Computed values

With hybrid DFT (HSE06), we obtain for aluminum substituting for silicon in CdSiAsP [I2_12_12_1] a charge-state transition level (0/1−) referenced to the VBM of 0.03 eV and a charge-state transition level (0/1−) under the CBM of 1.82 eV.
With hybrid DFT (HSE06), we obtain for nitrogen substituting for oxygen in Ba2WO3F4 [Cc] (4a site at (0.37, 0.06, 0.79)) (remark: further charges may be stable) a charge-state transition level (3+/1+) referenced to the VBM of 1.99 eV, a charge-state transition level (3+/1+) under the CBM of 3.30 eV, a charge-state transition level (1+/1−) referenced to the VBM of 2.29 eV and a charge-state transition level (1+/1−) under the CBM of 3.00 eV.